DFT results

Ba₃P₄ (Fdd2, no. 43) was studied in HSE06 + SOC, where its number density of carriers of each sign without doping at 600 K equals 2.1e+15 cm^-3 and its number density of carriers of each sign without doping at 900 K equals 1.8e+17 cm^-3. BiPdSbO₆ (P312, no. 149) was studied in r²SCAN, where its minimum Sb–O interatomic distance equals 1.99 Å, its minimum Pd–O interatomic distance equals 2.00 Å and its minimum Bi–O interatomic distance equals 2.37 Å. Mobile electrons in diopside (CaMgSi₂O₆) (C2/c, no. 15) was studied in HSE06 + SOC, where its maximum power factor divided by relaxation time at 300 K equals 2.8 ×10¹⁰ W/(m K² s), its maximum power factor divided by relaxation time at 600 K equals 7.7 ×10¹⁰ W/(m K² s) and its maximum power factor divided by relaxation time at 900 K equals 14 ×10¹⁰ W/(m K² s). Within r²SCAN, YMnS₃ (Pnma, no. 62) (at a temperature of 600 K) is found to have a κ_lat of 1.0 W/(m K), an isotopically pure κph of 1.0 W/(m K), a κL at 100 nm grain size of 0.95 W/(m K), a phonon thermal diffusivity of 0.50 mm²/s, a constant-volume heat capacity of 2.07 MJ/(m³ K) and a heat-capacity-weighted anharmonic phonon linewidth as a percentage of frequency of 7.0.